Simulation summary

Formula  Space group  System  Theory  True stress at 8.1% tensile strain [GPa]  True stress at 8.8% tensile strain [GPa]  True stress at 10% tensile strain [GPa]
copper  #225  ordered substitutional alloy with Mg occupying 1/16 of the Cu sites, neutral Cu15Mg cell of space group Im-3m, uniaxial tension along [110], other stress components relaxed  r2SCAN meta-GGA  4.49  4.33  3.50